Calculated properties

With r²SCAN+DMFT on the frontier bands at 600 K, we obtain for Mo2KBr7 (space group Fmm2, orthorhombic) (bands: r2scan, kelvin: 600) an instantaneous local moment along one axis by DMFT on the frontier bands of 1.99 μB. With r²SCAN+DMFT on the frontier bands at 600 K, we obtain for FeMgF6 (space group P4_2nm, tetragonal) (bands: r2scan, kelvin: 600) an instantaneous local moment along one axis by DMFT on the frontier bands of 3.99 μB. With r²SCAN+DMFT on the frontier bands at 600 K, we obtain for RhNa2TeO6 (space group R3, rhombohedral) (bands: r2scan, kelvin: 600) an instantaneous local moment along one axis by DMFT on the frontier bands of 1 μB. With r²SCAN+DMFT on the frontier bands at 600 K, we obtain for CuLiO2 (space group Fd-3m, cubic) (bands: r2scan, kelvin: 600) an instantaneous local moment along one axis by DMFT on the frontier bands of 1.99 μB. Calculations on Ti2CaO4 (space group Cmcm, orthorhombic) (bands: r2scan, kelvin: 600) with r²SCAN+DMFT on the frontier bands at 600 K yield an instantaneous local moment along one axis by DMFT on the frontier bands of 0.98 μB. Calculations on VMgO3 (space group R-3, rhombohedral) (bands: r2scan, kelvin: 600) with r²SCAN+DMFT on the frontier bands at 600 K yield an instantaneous local moment along one axis by DMFT on the frontier bands of 1 μB.